Compound, Space group, Case, Theory, Remark, Result
Ru, P63/mmc, F migration by the interstitial mechanism, r²SCAN+rVV10 on rescaled r²SCAN geometries, not checked against measurements; reaching this path from the most stable site may cost more, activation energy for migration along [001] neglecting zero-point energy 0.54 eV; energy barrier for [001] diffusion with zero-point vibrational energy from r2SCAN 0.53 eV
Si dangling bond (backed by two N and one O) with B in place of the Si near the interface of Si4O5N2 on Si(001), -, 1.9 Å into the amorphous Si4O5N2 from interface 1, HSE06, one site in one model, "net spin moment, q = 0 0.00 Bohr magnetons; nearest-neighbor distance of the B atom, to O, charge state 0 1.37 Å; IAO atomic charge of B for the defect in charge state 0 0.58 e"